First-principles data

Ga4 Ru3 (No. 12), +1% biaxial strain in the (100) plane
functional: PBEsol
largest Ga–ligand distance in the first coordination shell: 2.888 Å
lattice strain perpendicular to the (100) planes: -1.485 %